Simulation summary

## trigonal Al3P2As (P3m1)
GW (G0W0 from PBE) results
computed band gap: 1.98 eV

## zircon-type LuPO4 (I41/amd)
DFT (PBEsol) results
computed band gap: 6.09 eV
measured: band gap 8.27 eV (approximate value)

## orthorhombic Cu2SeBr2 (Pmmm), pressurized to 1 GPa
rev-vdW-DF2 results
computed band gap: 0.00 eV

## anatase HfO2, -1% (001) biaxial strain
r2SCAN meta-GGA results
computed band gap: 5.18 eV
measured: unstrained HfO2 (phase not stated): band gap 5.68 eV (approximate value)

## trigonal YScAlN3 (P3m1)
GW (G0W0 from LDA) results
computed band gap: 1.12 eV

## hexagonal RbNaBeF4 (P63), same cell size and shape as KNaBeF4
r2SCAN meta-GGA results
computed band gap: 7.18 eV

## gamma′-Fe4C (Pm-3m)
WC results
computed band gap: 0.00 eV

## SrCaTi2O6 (Imm2), on the lattice of SrCaZr2O6
TASK results
computed band gap: 3.24 eV